First-principles data

With DFT (r2SCAN), we obtain for orthorhombic NiPd$_5$Au$_2$ [Pbam] a Bader partial charge averaged over Ni sites of 0.51 e, a Bader partial charge averaged over Pd sites of -0.01 e and a Bader partial charge averaged over Au sites of -0.22 e.

With DFT (r2SCAN), we obtain for cubic NbW [Fd-3m] a Bader partial charge averaged over Nb sites of 0.56 e and a Bader partial charge averaged over W sites of -0.56 e.

With DFT (r2SCAN), we obtain for trigonal CsMnIO$_6$ [P312] a Bader partial charge averaged over Cs sites of 0.93 e, a Bader partial charge averaged over Mn sites of 1.98 e, a Bader partial charge averaged over I sites of 3.58 e and a Bader partial charge averaged over O sites of -1.08 e.

Calculations on Ca6GaSi2 [Immm] with DFT (r2SCAN) yield a Bader partial charge averaged over Ca sites of 1.23 e, a Bader partial charge averaged over Ga sites of -2.49 e and a Bader partial charge averaged over Si sites of -2.14 e.

Calculations on tetragonal Y$_2$MnRh$_4$P$_3$ [P-4m2] with DFT (r2SCAN) yield a Bader partial charge averaged over Y sites of 1.79 e, a Bader partial charge averaged over Mn sites of 0.68 e, a Bader partial charge averaged over Rh sites of -0.65 e and a Bader partial charge averaged over P sites of -0.55 e.

With r²SCAN+rVV10, we obtain for CuBi2 [C2/m] a Bader partial charge averaged over Cu sites of -0.15 e and a Bader partial charge averaged over Bi sites of 0.08 e.

Calculations on rhombohedral CrIr$_2$Pd [R-3m] with DFT (r2SCAN) yield a Bader partial charge averaged over Cr sites of 0.91 e, a Bader partial charge averaged over Ir sites of -0.45 e and a Bader partial charge averaged over Pd sites of -0.01 e.

With r²SCAN+U, we obtain for MgCr2O2(PO4)2 [Fddd] a Bader partial charge averaged over Mg sites of 1.81 e, a Bader partial charge averaged over Cr sites of 2.10 e, a Bader partial charge averaged over P sites of 3.89 e and a Bader partial charge averaged over O sites of -1.38 e.